Calculated properties

Crystal  Space group  Case  Theory  Remark  Result
a free-standing (112) film of 6 cation layers cut from anatase (I41/amd) TiO2  -  with 2 H2O taken up on each face per 29 Å² cell  r²SCAN on r²SCAN+rVV10 geometries  the same calculation in r2SCAN+rVV10 missed its lab check  surface energy (mean of both faces, relative to the crystal and free H2O at 0 K) -0.32 J/m2; energy change from the bare film (per H2O taken up, negative if favorable) -1.187 eV
NiSi  Pnma  (001) surface, outer planes as cut: Si/Si/Ni/Ni at depths of 0.0/0.9/1.5/2.2 Å, axes: 5.2 × 3.4 × 5.6 Å  r²SCAN+rVV10//rev-vdW-DF2  not checked against measurements  surface energy (at mid-range chemical potentials) 2.35 J/m2
Ti5Si3(10-11)  P63/mcm  outer planes as cut: TiSi/Ti/Si/Ti2 at depths of 0.0/0.3/0.4/1.0 Å  RPBE//rev-vdW-DF2  not checked against measurements  surface energy (at mid-range chemical potentials) 2.13 J/m2
CoSi2(153)  -  fluorite structure, unreconstructed, terrace ending in a whole Si-Co-Si layer, vicinal to (111), second lowest-energy edge termination in PBEsol at midway chemical potentials, whose least coordinated atom is Si with 5 neighbours, stoichiometric  LDA on rescaled PBEsol geometries  not checked against measurements  surface energy 2.38 J/m2
nonpolar o-phase (Pbcn) ZrO2 (111) film with 2 layers of metal ions and vacuum on both sides  -  indexed on a 5.0 × 5.6 × 5.2 Å cell, bare  r²SCAN+rVV10  not checked against measurements; the Pbcn crystal isn't quite a minimum; it may have no barrier to the lower form; only metastable  surface energy (mean of both faces) 1.49 J/m2; energy relative to the bulk monoclinic (P21/c) phase 1260.7 meV per cation; energy above the lowest structure found for this film 74 meV per cation; magnitude of the difference between its faces' vacuum levels 0.00 eV
TiN  Fm-3m  (7 -1 1) facet, unreconstructed, vicinal to (100), second lowest-energy edge termination in PBEsol at midway chemical potentials, whose least coordinated atom is Ti with 3 neighbours, with 0.5 fewer N atoms per period than the crystal and its terraces would have  GGA-PBEsol  not checked against measurements  surface energy (chemical potentials midway between the pure elements' limits) 2.18 J/m2
slab model of the monoclinic Hf0.5Zr0.5O2 (-101) surface (P21/c, free-standing, 8 cation layers)  -  Hf and Zr in alternate planes, with 3 × (O replaced by 2 F) on each face per 35 Å² cell  LDA on r²SCAN+rVV10 geometries  not checked against measurements  surface energy (mean of both faces, relative to the crystal and free HF and H2O at 0 K) -0.98 J/m2; energy relative to the bulk monoclinic (P21/c) phase and free HF and H2O at 0 K -267.1 meV per cation; energy change from the bare film (per O replaced by 2 F, taking up HF and giving off H2O, negative if favorable) -1.863 eV; magnitude of the difference between its faces' vacuum levels 0.00 eV
MoSi2  -  (2 1 -1) surface, C11b structure, unreconstructed, vicinal to (110), lowest-energy edge termination in PBEsol at midway chemical potentials, whose least coordinated atom is Si with 5 neighbours, stoichiometric  RPBE on rescaled PBEsol geometries  not checked against measurements  surface energy 2.11 J/m2
NbSi2  P6422  (10-12) surface, outer planes as cut: Nb/Nb/Si/Si at depths of 0.0/0.4/0.5/0.8 Å  optB88-vdW//rev-vdW-DF2  not checked against measurements  surface energy (at mid-range chemical potentials) 2.68 J/m2
freestanding Ga2O3 membrane with (010) faces and 10 cation layers, taken from the β polymorph (C2/m)  -  indexed on a 12.2 × 3.0 × 5.8 Å cell, with 3 HCl taken up on each face per 69 Å² cell  LDA on r²SCAN+rVV10 geometries  not checked against measurements  surface energy (mean of both faces, relative to the crystal and free HCl at 0 K) 0.03 J/m2; energy relative to the bulk β (C2/m) phase and free HCl at 0 K 6.4 meV per cation; energy change from the bare film (per HCl taken up, negative if favorable) -2.284 eV
NiSi2  Fm-3m  (311) surface, outer planes as cut: Si/Ni/Si/Si at depths of 0.0/0.4/0.8/1.6 Å  optB88-vdW//rev-vdW-DF2  not checked against measurements; in this method the crystal is unstable against its neighbouring phases  surface energy 1.27 J/m2
Al3Ta(101)  I4/mmm  outer planes as cut: Al/Al/Al/Ta at depths of 0.0/0.9/1.8/2.6 Å, axes: 3.8 × 3.8 × 8.6 Å  optB88-vdW//rev-vdW-DF2  not checked against measurements  surface energy (at mid-range chemical potentials) 1.61 J/m2